Simulation summary

According to PBEsol, Ge5Si3 [P3m1] (-1.6% uniaxial strain along [11-20]) has an energy relative to the unstrained cell of 2.574 meV/atom and a uniaxial stress, positive in tension of -2.302 GPa.
According to PET-MAD-S 1.6 (machine-learned potential), TaMoN₂ [C2/m, monoclinic] (-1.6% uniaxial strain along [010]) has an energy relative to the unstrained cell of 3.249 meV/atom and a uniaxial stress, positive in tension of -6.216 GPa.
At the BLYP+D3 level, CsCuCl₃ [C222₁, orthorhombic] (+1% biaxial strain in the (001) plane, other dimensions held) shows an energy relative to the unstrained cell of 0.965 meV/atom and a mean in-plane stress, positive in tension of 0.515 GPa.
According to PBEsol, InGa3O6 [Cm] (-1.6% biaxial strain in the (100) plane) has an energy relative to the unstrained cell of 2.203 meV/atom and a mean in-plane stress, positive in tension of -1.091 GPa.
According to PET-OMat-S (machine-learned potential), β-NiAl (+0.8% biaxial strain in the (111) plane) has an energy relative to the unstrained cell of 1.663 meV/atom and a mean in-plane stress, positive in tension of 2.748 GPa.
According to GFN1-xTB (tight binding), Ga₂O₃ [R3̄, rhombohedral] (-1.2% uniaxial strain along [0001]) has an energy relative to the unstrained cell of 0.718 meV/atom and a uniaxial stress, positive in tension of -1.782 GPa.
According to MACE-MPA-0 (machine-learned potential), Sr2ZrRuO6 [I4/m] (+1% uniaxial strain along [100]) has an energy relative to the unstrained cell of 0.642 meV/atom and a uniaxial stress, positive in tension of 1.534 GPa.
At the PBE level, KSrHfBiO₆ [F4̄3m, cubic] (+1.5% biaxial strain in the (111) plane) shows an energy relative to the unstrained cell of 4.670 meV/atom and a mean in-plane stress, positive in tension of 3.605 GPa.
According to r²SCAN, kesterite-type Cu₂ZnSnSe₄ (-0.75% biaxial strain in the (001) plane) has an energy relative to the unstrained cell of 0.677 meV/atom and a mean in-plane stress, positive in tension of -0.574 GPa.
At the GFN1-xTB (tight binding) level, InGaN2 [P3m1] (+0.5% uniaxial strain along [0001]) shows an energy relative to the unstrained cell of 0.155 meV/atom and a uniaxial stress, positive in tension of 0.686 GPa.
According to CHGNet 0.3.0 (machine-learned potential), fluorite-type LuH₂ [Fm3̄m, cubic] (+1% biaxial strain in the (111) plane) has an energy relative to the unstrained cell of 0.630 meV/atom and a mean in-plane stress, positive in tension of 0.810 GPa.
According to MACE-MPA-0+D3(BJ) (machine-learned potential), InAl₂As₃ [C222, orthorhombic] (-1.6% uniaxial strain along [010]) has an energy relative to the unstrained cell of 0.816 meV/atom and a uniaxial stress, positive in tension of -0.658 GPa.
At the PBE level, BiCu₃S₃ [R3̄, rhombohedral] (-0.8% biaxial strain in the (0001) plane) shows an energy relative to the unstrained cell of 0.887 meV/atom and a mean in-plane stress, positive in tension of -0.955 GPa.
At the SevenNet-0+D3(BJ) (machine-learned potential) level, hexagonal BaTiO₃ [P6₃/mmc, hexagonal] (+2% uniaxial strain along [0001], other dimensions held) shows an energy relative to the unstrained cell of 4.471 meV/atom and a uniaxial stress, positive in tension of 5.290 GPa.
At the SevenNet-l3i5 (machine-learned potential) level, ordered CoGe₀.₂₅Si₀.₇₅ [P2₁, monoclinic] (+2.4% uniaxial strain along [010]) shows an energy relative to the unstrained cell of 3.677 meV/atom and a uniaxial stress, positive in tension of 4.120 GPa.
At the SevenNet-l3i5 (machine-learned potential) level, Ca₂CuFeO₄ [P4/mmm, tetragonal] (+2.4% biaxial strain in the (001) plane) shows an energy relative to the unstrained cell of 16.35 meV/atom and a mean in-plane stress, positive in tension of 8.566 GPa.